First-principles data

| crystal | system | theory | remark | E_ads − E_ads(clean surface), positive if weaker [eV] |
|---|---|---|---|---|
| H2 adsorbed on a (10-15) ruthenium surface already carrying 2.4 acetylacetonate groups per square nanometer | 1.69 nm² cell, acac: acetylacetonate | optB88-vdW//rev-vdW-DF2 | the same calculation in rev-vdW-DF2 missed its lab check on clean surfaces; it may split as it lands; the clean surface's cell may differ in width | 0.10 |